Calculated properties

Compound; Symmetry; System; Method; Result
Sc3Nb3Ni10B4; Amm2, No. 38; -; GGA-PBE; E_f -0.37 eV/atom
ordered Zn0.5Hg0.5Br2; -; nanosheet; PBE+D4; effective mass of electrons 0.45 m₀